We ran vdW-DF2 on RuCpEt(CO)2 adsorbed on bare Mo(110) (intact molecule, surface coverage 0.89 nm^-2) and found that its shortest bond from adsorbate C to surface Mo is 2.09 Å.
When adsorbed CH$_{3}$N(CH$_{2}$)NH$_{2}$ on β-phase Mo$_{2}$N(001) with a mixed Mo–N termination is calculated with rev-vdW-DF2, the shortest C–Mo bond length between adsorbate and surface is 2.24 Å, the shortest N–Mo bond length between adsorbate and surface is 2.27 Å, the longest C–N bond in the adsorbed species is 1.51 Å and the nitrogen–nitrogen bond length in the adsorbate is 1.48 Å.